Simulation summary

Rh(CH₂CHCH₂)₃* dissociation into Rh(CH₂CHCH₂)₂* and CH₂CHCH₂* on H-precovered Rh(111) (5.1 H/nm²), periodic surface cell of 1.57 square nanometres by rev-vdW-DF2 (remark: this method missed its lab check on clean surfaces' barriers; any barrier to entering the layer is left out; only an estimate, as no saddle converged) -> energy of the activated complex relative to the reactant in the gas phase -0.90 eV
the reaction O2* → 2 O* on Ir(111) precovered with 1.9 (EtCp) per nm², 1.61 nm² cell by RPBE//rev-vdW-DF2 (remark: any barrier to entering the layer is left out; the top lies below the separated reactants or products) -> energy of the activated complex relative to the reactant in the gas phase -1.09 eV
CH₃CH₂OH* → CH₃CHOH* + H* on Mo(110) precovered with 10.7 F/nm², periodic surface cell of 1.12 square nanometres by rev-vdW-DF2 (remark: this method missed its lab check on clean surfaces' barriers; the layer has a lower arrangement that the search missed; the barrier may be too high, as the path starts above the reactants' lowest state; the layer rearranges into a higher form than its reference, and a lower one may exist; any barrier to entering the layer is left out) -> energy of the activated complex relative to the reactant in the gas phase -0.02 eV
*SiH₃N(C(CH₃)(NCH₃))(CH₃) → *Me-amd + *SiH₃ over Ru(0001), Me-amd: N,N'-dimethylacetamidinate by r2SCAN+rVV10//rev-vdW-DF2 (remark: the same calculation in rev-vdW-DF2 missed its lab check; it probably has a faster way to split; only an estimate, as no saddle converged; a reactant or product has no intact minimum) -> energy of the activated complex relative to the reactant in the gas phase -3.36 eV
reaction Hacac* → acac* + H* on Al/Co-terminated CoAl(110), Hacac: acetylacetone (enol), acac: acetylacetonate by RPBE//rev-vdW-DF2 -> energy of the activated complex relative to the reactant in the gas phase 0.58 eV
SiH₂F₂(ads) → SiHF₂(ads) + H(ads) on Si-terminated IrSi(011) (axes b < a < c) by RPBE//rev-vdW-DF2 (remark: the path may rise further; only an estimate, as no saddle converged; further bonds break past the saddle) -> energy of the activated complex relative to the reactant in the gas phase 0.41 eV
reaction AlH3(N(CH3)3)* → AlH2(N(CH3)3)* + H* on Al-terminated RuAl(100) precovered with 14.9 Al per nm², periodic surface cell of 1.07 square nanometres by r2SCAN+rVV10//rev-vdW-DF2 (remark: the same calculation in rev-vdW-DF2 missed its lab check on clean surfaces' barriers; the layer is metastable; the top lies below the separated reactants or products) -> energy of the activated complex relative to the reactant in the gas phase -1.28 eV, change in transition-state energy from the clean surface, with both energies relative to the gas 0.04 eV
HCN(ads) → CH(ads) + N(ads) on Al-terminated θ-phase CuAl₂(001) by optB88-vdW//rev-vdW-DF2 (remark: the same calculation in rev-vdW-DF2 missed its lab check) -> energy of the activated complex relative to the reactant in the gas phase -0.90 eV
reaction Si3H8* → SiH3SiH2* + SiH3* on Mo/Si-terminated tetragonal MoSi2(110) by optB88-vdW//rev-vdW-DF2 (remark: the same calculation in rev-vdW-DF2 missed its lab check; it probably has a faster way to split) -> energy of the activated complex relative to the reactant in the gas phase -2.75 eV
the reaction Al(C2H5)2(EtCp)* → Al(C2H5)(EtCp)* + C2H5* on Al/Ni-terminated NiAl(110) by rev-vdW-DF2 (remark: this method missed its lab check; the path may not begin at the reactant's pose) -> energy of the activated complex relative to the reactant in the gas phase -1.18 eV
surface reaction cyclo[CH(SiI₃)CHCHCHCH]* → (C5H5)* + SiI₃* over the Si-terminated (111) plane of CoSi₂ by RPBE//rev-vdW-DF2 -> energy of the activated complex relative to the reactant in the gas phase 1.63 eV
the reaction AlHI2* → AlHI* + I* on Al/Ir-terminated IrAl(110) by RPBE//rev-vdW-DF2 (remark: the barrier may be too low, as DFT didn't follow the whole path) -> energy of the activated complex relative to the reactant in the gas phase -1.85 eV
SiCl₃I* → SiCl₃* + I* on the Si-terminated Mo₃Si(110) surface by optB88-vdW//rev-vdW-DF2 (remark: the same calculation in rev-vdW-DF2 missed its lab check; DFT didn't follow the whole path) -> energy of the activated complex relative to the reactant in the gas phase -0.67 eV
the reaction SiBr3Cl* → SiBr3* + Cl* on Si-terminated TaSi2(10-12) by RPBE//rev-vdW-DF2 (remark: only an estimate, as no saddle converged) -> energy of the activated complex relative to the reactant in the gas phase 1.26 eV
W(CH₃)₆(ads) → W(CH₂)(CH₃)₅(ads) + H(ads) on the W(110) surface by RPBE//rev-vdW-DF2 (remark: a reactant or product has no intact minimum) -> energy of the activated complex relative to the reactant in the gas phase 0.91 eV
breakup of surface-bound SiBr₃Cl into surface-bound SiBr₃ and Cl fragments on (021)-oriented, Si-terminated C49 TiSi₂ (crystal axes chosen so that a < c < b) by RPBE//rev-vdW-DF2 -> energy of the activated complex relative to the reactant in the gas phase 1.12 eV
the reaction Zn(C2H5)Cl* → ZnCl* + C2H5* on Co(0001) by optB88-vdW//rev-vdW-DF2 (remark: the same calculation in rev-vdW-DF2 missed its lab check; only an estimate, as no saddle converged; a reactant or product has no intact minimum) -> energy of the activated complex relative to the reactant in the gas phase -1.00 eV
C₂H₆* → 2 CH₃* on Al/Sc-terminated Al₃Sc(111) by RPBE//rev-vdW-DF2 -> energy of the activated complex relative to the reactant in the gas phase 2.76 eV
the reaction Al(iPr-amd)(CH3)2* → Al(iPr-amd)(CH3)* + CH3* on Cu(111), iPr-amd: N,N'-diisopropylacetamidinate by RPBE//rev-vdW-DF2 -> energy of the activated complex relative to the reactant in the gas phase 2.05 eV
SiBr₂Cl₂_ads → SiBr₂Cl_ads + Cl_ads on silicon-terminated tetragonal WSi₂(112) by RPBE//rev-vdW-DF2 (remark: a lower path, on which other bonds change too, may exist) -> energy of the activated complex relative to the reactant in the gas phase 1.08 eV
the reaction cyclo[CH(SiI3)CHCHCHCH]* → cyclo[CH(SiI2)CHCHCHCH]* + I* on Si-terminated NbSi2(10-12) by RPBE//rev-vdW-DF2 (remark: the surface itself rearranges; the barrier may be too low, as DFT didn't follow the whole path) -> energy of the activated complex relative to the reactant in the gas phase 0.94 eV
SiH₂Cl₂(ad) → SiHCl₂(ad) + H(ad) on Co/Si-terminated CoSi(100) precovered with 8.5 × 10¹⁴ Cl atoms/cm², periodic surface cell of 1.17 square nanometres by RPBE//rev-vdW-DF2 (remark: the surface itself rearranges; getting through the layer probably has a higher barrier; the top lies below the separated reactants or products) -> energy of the activated complex relative to the reactant in the gas phase 2.12 eV